Ba2Mg2PbGe [Imma]
functional: PET-OMAD-S (machine-learned potential)
G$_{VRH}$: 19.14 GPa
polycrystalline Young's modulus (Hill): 47.13 GPa
highest zone-center phonon frequency of the computed cell: 234.2 cm-1
mixing enthalpy with respect to P4/nmm BaMgPb and P4/nmm BaMgGe: 15.43 meV per atom
Poisson's ratio (Voigt–Reuss–Hill average): 0.231
longitudinal sound velocity v$_{l}$ (polycrystalline): 3.165 km/s

CdHg2S2Se [Cmc21]
functional: DFT (r2SCAN)
cell parameter a: 12.71 Å
b: 7.343 Å
cell length c: 6.926 Å

KPbF$_{2}$Br [Cmcm, No. 63]
functional: HISS
theoretical band gap: 5.58 eV

ThCrS3 [Pnma], (001) surface, 5.8 Å film
functional: HISS
remark: not the ground state
valence band maximum below the vacuum level: 5.91 eV

Sc$_{3}$Hf$_{2}$NbN$_{6}$ [C2/m, No. 12]
functional: DFT (PBEsol)
theoretical band gap: 0.00 eV

In$_{3}$Al$_{2}$As$_{4}$Sb (100) [Imm2, No. 44], t$_{film}$ = 8.5 Å
functional: DFT (PBEsol)
surface energy σ: 0.58 J/m^2

CoCuSn$_{2}$ [P-3m1, No. 164]
functional: DFT (r2SCAN)
formation energy from the elements: 0.06 eV per atom

NbPd$_{2}$Al [P4/mmm, No. 123], Nb$_{Pd}^{×}$, 32-site supercell
functional: hybrid DFT (HSE06)
density of states within about 0.4 eV of the Fermi energy: 0.493 states/eV per atom

aragonite CaCO$_{3}$ (001), t$_{film}$ = 4.0 Å
functional: HISS
CBM depth below vacuum: 1.03 eV

spinel GeCu2O4 [I41/amd], Mn substituting for Cu, 1 in 8
functional: DFT (r2SCAN)
remark: not the ground state
net spin magnetization integrated over the cell: 10 μ_B
largest on-site spin moment: 3.427 μ_B

KNa2VSe4, (100) film, about 11 Å thick (on the ordered crystal's own axes)
functional: hybrid DFT (HSE06)
theoretical direct gap E$_{g}$,dir: 1.904 eV

Y$_{3}$Mn$_{3}$S$_{8}$ [R-3m, No. 166], Fe$_{Mn}$ (4-fold site), 1 of 6 replaced
functional: vdW-DF2
remark: not the ground state
density of states within about 0.4 eV of the Fermi energy: 0.290 states/eV per atom
spin polarisation near the Fermi level: 10.68 %
net spin magnetization integrated over the cell: 27.3 μ_B
largest on-site spin moment: 4.400 μ_B

In$_{2}$Al$_{5}$GaTeSe$_{3}$S$_{4}$ [Cm, No. 8]
functional: DFT (LDA)
remark: doubtful: it includes the strain energy of another functional's geometry
formation energy from the elements: -0.68 eV per atom

CaMnCl4 [No. 10]
functional: rVV10
remark: doubtful
orientationally averaged effective hole mass (harmonic average): 1.937 m_0

Pb$_{3}$SeTe$_{2}$ [Immm, No. 71]
functional: SevenNet-0 (machine-learned potential)
atomic volume: 33.6 Å³ per atom

CaNi4Sb2 [P42/mnm], neutral Ni vacancy, 28-atom cell, from the pure elements
functional: DFT (PBEsol)
defect formation enthalpy ΔH$_{f}$: 0.84 eV